Simulation summary

With DFT-r2SCAN, we obtain for the neutral point defect V(C) (site 1 of 2) in monoclinic Zr6C3O2 in C2/m (supercell of 33 atoms) a mean outward shift of the defect site's first shell of neighbours of 0.057 Å and a largest shift of a host atom of 0.066 Å.
Calculations on the neutral point defect V(Au) (next to 12 Au) in cubic CaAu7 in Fm-3m (supercell of 32 atoms) with DFT-r2SCAN yield a mean outward shift of the defect site's first shell of neighbours of -0.066 Å and a largest shift of a host atom of 0.066 Å.
With DFT-r2SCAN, we obtain for a neutral Mg vacancy in MgLa2InN in P4/mmm (30-atom cell) a mean outward shift of the defect site's first shell of neighbours of 0.257 Å and a largest shift of a host atom of 0.257 Å.
Calculations on the neutral point defect Co(Ta) (next to 12 Co, 3 Ta and 1 Ti) in trigonal TiTa3Co7Cu in P3m1 (supercell of 36 atoms) with DFT-r2SCAN (remark: doubtful) yield a mean outward shift of the defect site's first shell of neighbours of -0.043 Å and a largest shift of a host atom of 0.174 Å.
With DFT-r2SCAN, we obtain for a neutral Co vacancy in WCoNi2 in I-4m2 (32-atom cell) a mean outward shift of the defect site's first shell of neighbours of -0.022 Å and a largest shift of a host atom of 0.053 Å.
Calculations on the neutral point defect V(Ba) in orthorhombic BaCu2Al3 in Cmcm (supercell of 24 atoms) with DFT-r2SCAN yield a mean outward shift of the defect site's first shell of neighbours of -0.033 Å and a largest shift of a host atom of 0.198 Å.
With DFT-PBEsol, we obtain for a neutral Cr vacancy in CrPt in P4/mmm (32-atom cell) (remark: not the ground state; doubtful) a mean outward shift of the defect site's first shell of neighbours of -0.009 Å and a largest shift of a host atom of 0.014 Å.
Calculations on the neutral point defect Al(Sc) in tetragonal Sc2Ga2Al in P4/mbm (supercell of 30 atoms) with DFT-r2SCAN yield a mean outward shift of the defect site's first shell of neighbours of -0.014 Å and a largest shift of a host atom of 0.082 Å.
Calculations on the neutral point defect S(Te) in monoclinic In2STe2 in Cm (supercell of 35 atoms) with DFT-HSE06 yield a mean outward shift of the defect site's first shell of neighbours of -0.139 Å and a largest shift of a host atom of 0.189 Å.
Calculations on the neutral point defect V(Cu) (next to 3 Ag and 9 Cu) in trigonal Ag5Cu4 in P-3m1 (supercell of 36 atoms) with DFT-r2SCAN yield a mean outward shift of the defect site's first shell of neighbours of -0.036 Å and a largest shift of a host atom of 0.084 Å.
With DFT-r2SCAN, we obtain for the neutral point defect V(Ti) (next to 6 N) in tetragonal Ti4NbCN4 in I4/mmm (supercell of 50 atoms) a mean outward shift of the defect site's first shell of neighbours of 0.078 Å and a largest shift of a host atom of 0.131 Å.
Calculations on a neutral Ru vacancy in Mo2RuAl5 in P4/mmm (32-atom cell) with DFT-r2SCAN yield a mean outward shift of the defect site's first shell of neighbours of -0.034 Å and a largest shift of a host atom of 0.114 Å.
With DFT-r2SCAN, we obtain for the neutral point defect V(Ca) (next to 6 Au, 4 Ca and 6 Si) in monoclinic Ca4Au5Si3 in Cm (supercell of 36 atoms) a mean outward shift of the defect site's first shell of neighbours of -0.030 Å and a largest shift of a host atom of 0.126 Å.
With DFT-r2SCAN, we obtain for a neutral Sc-on-Hf antisite (site 2 of 3) in ScHf5N6 in C2/m (36-atom cell) a mean outward shift of the defect site's first shell of neighbours of 0.006 Å and a largest shift of a host atom of 0.023 Å.
With DFT-r2SCAN, we obtain for the neutral point defect Ru(Ti) (site 3 of 3) in tetragonal Ti3Ta2NbRu6 in P4mm (supercell of 24 atoms) a mean outward shift of the defect site's first shell of neighbours of 0.082 Å and a largest shift of a host atom of 0.239 Å.
Calculations on a neutral N vacancy (site 4 of 7) in In2Ga6N7As in P3m1 (48-atom cell) with DFT-r2SCAN yield a mean outward shift of the defect site's first shell of neighbours of -0.063 Å and a largest shift of a host atom of 0.359 Å.
Calculations on the neutral point defect Zr(Pd) in cubic Zr6PtPd in Pm-3 (supercell of 32 atoms) with DFT-r2SCAN yield a mean outward shift of the defect site's first shell of neighbours of 0.045 Å and a largest shift of a host atom of 0.049 Å.
With DFT-r2SCAN, we obtain for a neutral Ge vacancy (site 3 of 9) in Sn7Ge9 in Cm (48-atom cell) (remark: doubtful: a label or description may not fit the structure that was computed) a mean outward shift of the defect site's first shell of neighbours of -0.513 Å.
With DFT-PBEsol, we obtain for the neutral point defect V(S) (site 1 of 3) in monoclinic KEuSiS4 in P21/m (supercell of 28 atoms) a mean outward shift of the defect site's first shell of neighbours of 0.516 Å and a largest shift of a host atom of 0.516 Å.
Calculations on the neutral point defect V(Sc) (site 1 of 4) in rhombohedral Sc8N5 in R-3m (supercell of 52 atoms) with DFT-r2SCAN yield a mean outward shift of the defect site's first shell of neighbours of 0.134 Å and a largest shift of a host atom of 0.134 Å.
With DFT-r2SCAN, we obtain for a neutral Zn vacancy (6-fold site) in MgZn3Sn2O8 in C2/m (28-atom cell) a mean outward shift of the defect site's first shell of neighbours of 0.142 Å and a largest shift of a host atom of 0.182 Å.
Calculations on the neutral point defect Sb(Ti) (13-fold site) in hexagonal Ti6VSb2 in P-62m (supercell of 27 atoms) with DFT-r2SCAN yield a mean outward shift of the defect site's first shell of neighbours of 0.009 Å and a largest shift of a host atom of 0.329 Å.
Calculations on the neutral point defect V(Y) (7-fold site) in monoclinic Y2CuSe in P21/m (supercell of 32 atoms) with DFT-r2SCAN yield a mean outward shift of the defect site's first shell of neighbours of -0.014 Å and a largest shift of a host atom of 0.180 Å.
With DFT-r2SCAN, we obtain for the neutral point defect V(Zn) (site 3 of 4) in orthorhombic Zn7Se6Te in Imm2 (supercell of 28 atoms) a mean outward shift of the defect site's first shell of neighbours of -0.151 Å and a largest shift of a host atom of 0.164 Å.
Calculations on the neutral point defect V(In) (site 3 of 3) in monoclinic InAlP2 in Cm (supercell of 36 atoms) with DFT-r2SCAN yield a mean outward shift of the defect site's first shell of neighbours of -0.813 Å and a largest shift of a host atom of 2.370 Å.
Calculations on the neutral point defect v(Se) (site 2 of 2) in monoclinic Mo3VS6Se2 in Cm (supercell of 24 atoms) with r²SCAN+D3(BJ) yield a mean outward shift of the defect site's first shell of neighbours of -0.043 Å and a largest shift of a host atom of 0.051 Å.
Calculations on the neutral point defect V(Zn) in monoclinic ScInZnSe3 in P21/m (supercell of 24 atoms) with DFT-r2SCAN yield a mean outward shift of the defect site's first shell of neighbours of 0.054 Å and a largest shift of a host atom of 0.704 Å.
With DFT-r2SCAN, we obtain for a neutral Sc vacancy in ScGa2AlN4 in Cmmm (32-atom cell) a mean outward shift of the defect site's first shell of neighbours of 0.080 Å and a largest shift of a host atom of 0.122 Å.
With DFT-r2SCAN, we obtain for the neutral point defect V(Ge) in monoclinic Sc4GeS2 in P21/m (supercell of 28 atoms) a mean outward shift of the defect site's first shell of neighbours of -0.087 Å and a largest shift of a host atom of 0.315 Å.
With DFT-r2SCAN, we obtain for the neutral point defect V(La) in rhombohedral MgLaAu4Zn2 in R-3m (supercell of 32 atoms) a mean outward shift of the defect site's first shell of neighbours of -0.027 Å and a largest shift of a host atom of 0.173 Å.
Calculations on the neutral point defect V(Sb) (6-fold site) in rhombohedral Sb3Te2 in R-3m (supercell of 65 atoms) with DFT-r2SCAN yield a mean outward shift of the defect site's first shell of neighbours of -0.070 Å and a largest shift of a host atom of 0.123 Å.
With DFT-HSE06, we obtain for a neutral Te vacancy (site 2 of 3) in Pb3Zn2S2Te3 in Cm (30-atom cell) a mean outward shift of the defect site's first shell of neighbours of -0.562 Å and a largest shift of a host atom of 0.808 Å.